Calculated properties

Compound, Symmetry, System, Method, Remark, Result
beta-SiC, -, "Au-for-Si substitution (AuSi), 3C polytype, charge -1, spin 1, about C3v symmetry, nucleus: C with 4 Si at 1.87 to 1.89 Å, 4.82 Å from the atom with the most spin, mean of 3 alike", HSE06, the ground state is unsure, isotropic ¹³C hyperfine coupling a 3.07 MHz; axial ¹³C hyperfine coupling b (A∥ = a + 2b) 1.04 MHz; net spin on the atom (in its Voronoi cell) 0.017 electrons; net s spin on the atom (in its PAW sphere) 0.001 electrons; net p spin on the atom (in its PAW sphere) 0.010 electrons
diamond (C), -, "Be–Al defect pair (BeC–AlC), charge +1, spin 1, about C3v symmetry, nucleus: C with 3 C at 1.51 to 1.58 Å, 1 Be at 1.66 Å and 1 Al at 2.14 Å, 3.02 Å from the atom with the most spin, mean of 3 alike", DD-PBE0 on HSE06 geometries, -, isotropic ¹³C hyperfine coupling a 3.92 MHz; axial ¹³C hyperfine coupling b (A∥ = a + 2b) 2.41 MHz; net spin on the atom (in its Voronoi cell) 0.036 electrons
α-Al2O3, #167, "La–C defect pair (LaAl–CO), charge +1, spin 1/2, about C1 symmetry, nucleus: C with 1 O at 1.45 Å, 3 Al at 1.94 to 2.26 Å and 1 La at 2.38 Å, part of the defect and with the most spin", HSE06, this charge is never the stable one, isotropic ¹³C hyperfine coupling a 54.3 MHz; axial ¹³C hyperfine coupling b (A∥ = a + 2b) 62.8 MHz; net spin on the atom (in its Voronoi cell) 0.596 electrons; net s spin on the atom (in its PAW sphere) 0.019 electrons; net p spin on the atom (in its PAW sphere) 0.335 electrons
zinc-blende GaAs, -, "vacancy–C defect pair (VAs–CAs), charge +1, spin 1/2, about Cs symmetry, nucleus: C with 4 Ga at 1.98 to 2.08 Å, part of the defect, 6.28 Å from the atom with the most spin", HSE06, this charge is never the stable one, isotropic ¹³C hyperfine coupling a 1.20 MHz; axial ¹³C hyperfine coupling b (A∥ = a + 2b) 0.29 MHz; net spin on the atom (in its Voronoi cell) 0.001 electrons